DFT results

[r2SCAN meta-GGA] Fe4K13O17 in P-1: energy of formation = -1.56 eV/atom
[r²SCAN+rVV10] Br2Ni4S3 in R-3m: energy of formation = -0.55 eV/atom
[r²SCAN+U+rVV10] MnGaO2(OH)·H2O in Pc: energy of formation = -1.54 eV/atom
[r²SCAN+rVV10] AuCs6PoSb in Imm2: energy of formation = -0.64 eV/atom
[r²SCAN+rVV10] AsCuF7 in Imma: energy of formation = -2.15 eV/atom
[r²SCAN+U+rVV10] H6LiO6V in R3: energy of formation = -1.45 eV/atom
[r2SCAN meta-GGA] BiLiNi2O6 in R3: energy of formation = -1.18 eV/atom
[r²SCAN+rVV10] Sr2C3ON4(CO3) in P1: energy of formation = -1.36 eV/atom